DFT results

- CdCs2GeS2O2 (C2): HSE06 mean nearest-neighbour distance of O 1.753 Å, mean nearest-neighbour distance of S 2.226 Å
- IrCs4O4 (C2/m): PBEsol mean nearest-neighbour distance of O 1.914 Å